Simulation summary

When the gas-phase oxidative addition Ru(CH3)Cp(CO) + Cl2 → Ru(CH3)CpCl2(CO) is calculated with ωB97X-D3(BJ), the Ru partial charge in the first reactant (Hirshfeld scheme) is 0.32 e, the Cl-Cl bond length (reacting bond, second reactant) is 1.98 Å, the Mayer bond index of the reacting Cl–Cl bond of the second reactant is 1.10 and the Hirshfeld charge of the reacting Cl atom in the second reactant is 0 e.

When the gas-phase oxidative addition Ru(CH3)Cp(CO) + GeH4 → RuH(GeH3)(CH3)Cp(CO) is calculated with ωB97X-D3(BJ), the Ru partial charge in the first reactant (Hirshfeld scheme) is 0.32 e, the length of the reacting Ge–H bond in the second reactant is 1.53 Å, the Ge–H Mayer bond order in the second reactant (reacting bond) is 0.96 and the Hirshfeld charge at the Ge center of the second reactant is 0.24 e.